Computed values

1. unsupported (001) nanosheet comprising 8 cationic layers of t-HfO2 (P42/nmc), H2O adsorbed on both surfaces at 2 per 25 Å² each, indexed to lattice parameters 3.6, 3.6 and 5.2 Å: r2SCAN+rVV10 (remark: the same calculation in HSE06 missed its lab check; it may have no barrier to the lower form; sensitive to the arrangement of H; only metastable; the k-mesh can miss a band edge) ionization energy (IE) from the bulk VBM to the mean vacuum level of the two faces 6.76 eV